amorphous In-Zn-O with In:Zn = 1:2, O atom (neighbours Zn at 2.03 Å (which has 5 O), In at 2.09 Å (3 O), In at 2.11 Å (5 O), Zn at 2.14 Å (4 O); 2.93 Å from the defect) at an O vacancy (charge 0; the missing O was bonded to 3 In and 1 Zn; nearest metals In at 1.2 Å, Zn at 2.1 Å, In at 2.3 Å, In at 3.1 Å and In at 3.2 Å), broadening width 1 eV, energies corrected to reproduce the experimental peak in ZnO | r²SCAN with a full core hole (remark: not checked against measurements; a learned potential made the glass; the structure isn't a minimum in HSE06) | cross section at the 1st of 2 maxima in the O K-edge NEXAFS spectrum: 1.10 Mb | cross section at the 2nd of 2 maxima in the O K-edge NEXAFS: 0.44 Mb
a-In–Ga–Zn–O with cation ratio In:Ga:Zn = 5:1:3, O atom (neighbours Zn at 2.02 Å (which has 4 O), In at 2.04 Å (4 O), Zn at 2.13 Å (4 O), In at 2.23 Å (6 O); 2.51 Å from the defect) at an O vacancy (charge +2; the missing O was bonded to 2 In and 2 Zn; nearest metals In at 2.1 Å, Zn at 2.2 Å, In at 2.6 Å, Zn at 2.8 Å and In at 3.4 Å), broadening width 1 eV, energies corrected to reproduce the experimental peak in ZnO | LAK with a full core hole on r²SCAN geometries (remark: not checked against measurements; a learned potential made the glass) | cross section at the 1st of 4 maxima in the O K-edge NEXAFS spectrum: 0.86 Mb | cross section at the 2nd of 4 maxima in the O K-edge NEXAFS: 0.98 Mb | O K-edge absorption cross section at the 3rd of 4 peaks: 0.60 Mb | oxygen K-edge X-ray absorption cross section at peak 4 of 4: 0.52 Mb
amorphous In-Zn oxide (In:Zn = 1:5), O atom (neighbours Zn at 1.91 Å (which has 4 O), Zn at 1.96 Å (3 O), Zn at 2.03 Å (4 O), In at 2.16 Å (5 O); 2.51 Å from the defect) at an O vacancy (charge 0; the missing O was bonded to 1 In and 3 Zn; nearest metals Zn at 1.7 Å, Zn at 1.7 Å, Zn at 1.7 Å, In at 2.5 Å and In at 3.4 Å), 1 eV broadening, energy scale calibrated to ZnO's measured peak | LAK with a full core hole on r²SCAN geometries (remark: not checked against measurements; a learned potential made the glass) | cross section at the 1st of 2 maxima in the O K-edge NEXAFS spectrum: 0.91 Mb | cross section at the 2nd of 2 maxima in the O K-edge NEXAFS: 0.99 Mb
amorphous In-Zn oxide (In:Zn = 2:1), O atom (neighbours Zn at 2.01 Å (which has 4 O), In at 2.03 Å (4 O), In at 2.17 Å (6 O), In at 2.23 Å (6 O); 3.92 Å from the defect) at an O vacancy (charge +2; the missing O was bonded to 3 In and 1 Zn; nearest metals In at 2.3 Å, Zn at 2.4 Å, In at 2.7 Å, In at 2.8 Å and In at 3.0 Å), 1 eV broadening, energy scale calibrated to ZnO's measured peak | r²SCAN with a full core hole (remark: not checked against measurements; a learned potential made the glass; includes a lasting rearrangement of the glass) | cross section at the 1st of 3 maxima in the O K-edge NEXAFS spectrum: 0.99 Mb | cross section at the 2nd of 3 maxima in the O K-edge NEXAFS: 0.84 Mb | O K-edge absorption cross section at the 3rd of 3 peaks: 0.65 Mb
amorphous In-Ga-O with In:Ga = 1:2, O atom (neighbours Ga at 1.81 Å (which has 4 O), Ga at 1.88 Å (5 O), In at 2.14 Å (6 O)), defect-free quenched configuration #6, spectral broadening 1 eV, measured ZnO peak used as the energy calibration standard | LAK with a full core hole on r²SCAN geometries (remark: not checked against measurements; a learned potential made the glass) | cross section at the 1st of 2 maxima in the O K-edge NEXAFS spectrum: 1.23 Mb | cross section at the 2nd of 2 maxima in the O K-edge NEXAFS: 0.75 Mb
amorphous Ga-Zn-O with Ga:Zn = 1:1, O atom (neighbours Ga at 1.83 Å (which has 4 O), Zn at 1.89 Å (4 O), Ga at 1.90 Å (5 O)), defect-free quenched configuration #4, spectral broadening 1 eV, measured ZnO peak used as the energy calibration standard | LAK with a full core hole on r²SCAN geometries (remark: not checked against measurements; a learned potential made the glass) | cross section at the 1st of 5 maxima in the O K-edge NEXAFS spectrum: 0.91 Mb | cross section at the 2nd of 5 maxima in the O K-edge NEXAFS: 0.86 Mb | O K-edge absorption cross section at the 3rd of 5 peaks: 1.01 Mb | oxygen K-edge X-ray absorption cross section at peak 4 of 5: 0.64 Mb | oxygen K-edge X-ray absorption cross section at peak 5 of 5: 0.46 Mb
amorphous In2O3, O atom (neighbours In at 2.17 Å (which has 6 O), In at 2.18 Å (6 O), In at 2.29 Å (6 O), In at 2.37 Å (6 O)), defect-free, quenched sample 5, 1 eV broadening, energy scale calibrated to ZnO's measured peak | r²SCAN with half a core hole (remark: not checked against measurements; a learned potential made the glass) | cross section at the 1st of 2 maxima in the O K-edge NEXAFS spectrum: 1.08 Mb | cross section at the 2nd of 2 maxima in the O K-edge NEXAFS: 1.08 Mb
a-In–Ga–Zn–O with cation ratio In:Ga:Zn = 1:1:2, O atom (neighbours Ga at 1.82 Å (which has 4 O), Ga at 1.86 Å (4 O), Zn at 1.98 Å (4 O)), defect-free quenched configuration #8, spectral broadening 1 eV, measured ZnO peak used as the energy calibration standard | r²SCAN with a full core hole (remark: not checked against measurements; a learned potential made the glass) | σ_peak of the O K-edge absorption (single peak): 1.28 Mb
a-In–Ga–Zn–O with cation ratio In:Ga:Zn = 1:3:2, O atom (neighbours Ga at 1.89 Å (which has 5 O), Zn at 1.99 Å (4 O), Zn at 1.99 Å (4 O), Zn at 2.00 Å (4 O)), defect-free quenched configuration #8, spectral broadening 1 eV, measured ZnO peak used as the energy calibration standard | r²SCAN with a full core hole (remark: not checked against measurements; a learned potential made the glass) | σ_peak of the O K-edge absorption (single peak): 1.29 Mb
amorphous InGaZnO4 with a low mass density of 4.75 g cm⁻³, O atom (neighbours Ga at 1.83 Å (which has 4 O), Zn at 1.90 Å (3 O), In at 2.10 Å (5 O); 2.88 Å from the defect) at an O vacancy (charge +2; the missing O was bonded to 2 Ga and 1 Zn; nearest metals Ga at 2.5 Å, Ga at 2.9 Å, Zn at 3.0 Å, Ga at 3.6 Å and In at 3.8 Å), broadening width 1 eV, energies corrected to reproduce the experimental peak in ZnO | r²SCAN with half a core hole (remark: not checked against measurements; a learned potential made the glass) | cross section at the 1st of 4 maxima in the O K-edge NEXAFS spectrum: 1.36 Mb | cross section at the 2nd of 4 maxima in the O K-edge NEXAFS: 0.76 Mb | O K-edge absorption cross section at the 3rd of 4 peaks: 0.52 Mb | oxygen K-edge X-ray absorption cross section at peak 4 of 4: 0.45 Mb
a-In–Ga–Zn–O with cation ratio In:Ga:Zn = 2:1:3, O atom (neighbours Ga at 1.77 Å (which has 4 O), Zn at 1.88 Å (4 O), Zn at 1.97 Å (4 O)), defect-free quenched configuration #2, spectral broadening 1 eV, measured ZnO peak used as the energy calibration standard | r²SCAN with a full core hole (remark: not checked against measurements; a learned potential made the glass) | cross section at the 1st of 2 maxima in the O K-edge NEXAFS spectrum: 1.13 Mb | cross section at the 2nd of 2 maxima in the O K-edge NEXAFS: 0.54 Mb
amorphous Ga-Zn oxide (Ga:Zn = 2:1), O atom (neighbours Ga at 1.99 Å (which has 5 O), Zn at 1.99 Å (4 O), Ga at 2.02 Å (5 O), Zn at 2.13 Å (4 O)), defect-free, quenched sample 4, 1 eV broadening, energy scale calibrated to ZnO's measured peak | r²SCAN with half a core hole (remark: not checked against measurements; a learned potential made the glass) | cross section at the 1st of 2 maxima in the O K-edge NEXAFS spectrum: 1.57 Mb | cross section at the 2nd of 2 maxima in the O K-edge NEXAFS: 0.67 Mb